Calculated properties

At the hybrid DFT (HSE06) level, the (010) facet of orthorhombic SrAlO₄B (Pccn) (O termination above Sr, O and B, from the bulk band edges) shows an ionization potential of 6.9 eV.
At the DFT (r2SCAN) level, a dilute As solute in hexagonal PdScGe (P-62m) (remark: it replaces Ge) shows a solution energy E_sol at solute saturation of 0.08 eV and a relaxation volume ΔV_rel of -0.1 Å³ per solute atom.
According to DFT (r2SCAN), a neutral oxygen monovacancy (VO) in α-copper(II) arsenate (P2₁/c) (Wyckoff position 4e at (0.04, 0.18, 0.41), O-rich limit) has an unrelaxed formation energy E_f of 2.58 eV and a Δμ_tot of 0.0 μ_B.
At the hybrid DFT (HSE06) level, the (111) surface of AgAuP3 (C2/m) (ending in half a plane of Ag over P, from the bulk band edges) shows a CBM depth below vacuum of 4.5 eV.